- C14H14BrN (P-1): r²SCAN+rVV10 shifted to the HSE06 gap onset of direct absorption at 1 per μm 4.46 eV, calculated onset above band gap 0.06 eV, onset of direct absorption at 10 per μm 4.77 eV, direct absorption at 589 nm 0.00 per μm, efficiency of an ideal solar cell 0.5 μm thick by direct absorption 0.0 %
- Na6InSn2 (R-3m): r²SCAN nearest neighbours (In–Sn) 2.78 Å, nearest neighbours (Na–Sn) 3.15 Å, nearest neighbours (Na–Na) 3.16 Å